Crystal  System  Method  Remark  Desorption energy of the gaseous product [eV]
a-SiO2 (4.1 OH/nm²)  etch step (*O)SiF3 + CHF3(g) → *OCHF2 + SiF4(g) (CHF3 breaking the last Si-O back bond; once the site has reacted with 2 HF), scission of the 1.60 Å bond at the Si with starting bonds Si-F 1.56, 1.57, 1.57 Å and Si-O 1.60 Å, in-plane cell area 1.45 nm²  HSE06-D3(BJ)//r2SCAN+rVV10 with a CCSD(T) cluster correction  not checked against measurements; a better way to the gas may need less; one patch of a glass that a learned potential made; one site of one small amorphous model; the surface is metastable, as it has a lower form  0.30
otherwise H-saturated Ge(001)(2×1)  reaction SnH2* → Sn* + H2(g) (elimination from an adsorbed fragment; the group's H leaves with one of its own H atoms) bridging neighbouring atoms of two dimers in one row (Ge and Ge), surface supercell of 2.56 nm²  RPBE//r2SCAN+rVV10  not checked against measurements; includes a rearrangement after desorption  -0.40